Simulation summary

We ran PET-OMat-S (machine-learned potential) on Au1 Ga1 Hf1 (P-6m2, #187) (biaxially strained by +4.5% in the (0001) plane) (remark: doubtful) and found that its energy relative to the unstrained cell is 31.24 meV/atom and its mean in-plane stress, positive in tension is 7.031 GPa.
We ran MACE-MPA-0 (machine-learned potential) on Au1 Pd1 Sn8 (C222, #21) (ε_[010] = -1.6%, uniaxial) and found that its energy relative to the unstrained cell is 0.862 meV/atom and its uniaxial stress, positive in tension is -0.679 GPa.
We ran PBE on Ba1 O6 Sr1 Ti1 Zr1 (Pmm2, #25) (+1.5% [001] uniaxial strain, lateral dimensions fixed) and found that its energy relative to the unstrained cell is 1.251 meV/atom and its uniaxial stress, positive in tension is 2.138 GPa.
When Al1 As1 In2 Sb2 (Imm2, #44) (biaxially strained by +2.4% in the (100) plane) is calculated with PET-OMAD-S+D3(BJ) (machine-learned potential), the energy relative to the unstrained cell is 9.791 meV/atom and the mean in-plane stress, positive in tension is 2.202 GPa.
We ran r2SCAN on cadmium telluride (ε_[111] = -2.4%, uniaxial) and found that its energy relative to the unstrained cell is 3.444 meV/atom and its uniaxial stress, positive in tension is -1.209 GPa.
When Li2MgZrO4 (I-4m2) (+1.6% uniaxial strain along [001]) is calculated with r2SCAN, the energy relative to the unstrained cell is 0.718 meV/atom and the uniaxial stress, positive in tension is 1.416 GPa.
We ran MACE-MPA-0 (machine-learned potential) on yttrium orthoaluminate (Imma, #74) (biaxially strained by +1% in the (001) plane) and found that its energy relative to the unstrained cell is 2.134 meV/atom and its mean in-plane stress, positive in tension is 3.233 GPa.
When C1 Si7 (P3m1, #156) (ε_[11-20] = +0.8%, uniaxial) is calculated with r2SCAN (remark: doubtful: it includes the strain energy of another functional's geometry), the energy relative to the unstrained cell is 1.148 meV/atom.
When hafnium silicate (Cmmm, #65) (biaxially strained by +2.4% in the (001) plane) is calculated with PET-MAD-S 1.6 (machine-learned potential), the energy relative to the unstrained cell is 17.03 meV/atom and the mean in-plane stress, positive in tension is 10.72 GPa.
We ran MACE-MPA-0 (machine-learned potential) on a freestanding sheet of As1 S1 Sb1 Te2 (ε_biax = +1% in plane) and found that its energy relative to the unstrained cell is 1.447 meV/atom and its mean in-plane stress, positive in tension is 0.785 N/m.
When Co2 Fe1 Mn1 Ni4 (Pmm2, #25) (ε_[001] = -0.5%, uniaxial) is calculated with MEAM (force field), the energy relative to the unstrained cell is 0.144 meV/atom and the uniaxial stress, positive in tension is -0.814 GPa.
We ran MACE-MPA-0 (machine-learned potential) on murdochite-type Ni6MnO8 (Fm-3m) (-1.5% uniaxial strain along [110]) (remark: not the ground state) and found that its energy relative to the unstrained cell is 1.725 meV/atom and its uniaxial stress, positive in tension is -3.594 GPa.
We ran PET-MAD-S 1.6 (machine-learned potential) on Ag1 Cs1 O1 (I4/mmm, #139) (biaxially strained by -1% in the (001) plane) and found that its energy relative to the unstrained cell is 0.770 meV/atom and its mean in-plane stress, positive in tension is -0.466 GPa.
We ran PET-OMat-S (machine-learned potential) on Hf5 N6 Nb1 (C2/m, #12) (biaxially strained by -0.75% in the (001) plane) and found that its energy relative to the unstrained cell is 1.713 meV/atom and its mean in-plane stress, positive in tension is -3.190 GPa.
We ran PBE+D3(BJ) on WMo3S6Se2 (Cm) (+4.5% biaxial strain in the (100) plane) and found that its energy relative to the unstrained cell is 54.86 meV/atom and its mean in-plane stress, positive in tension is 10.31 GPa.
When Hf1 N6 Ti2 V3 (C2/m, #12) (+2% [001] uniaxial strain, lateral dimensions fixed) is calculated with PET-OMAD-S (machine-learned potential), the energy relative to the unstrained cell is 5.500 meV/atom and the uniaxial stress, positive in tension is 9.008 GPa.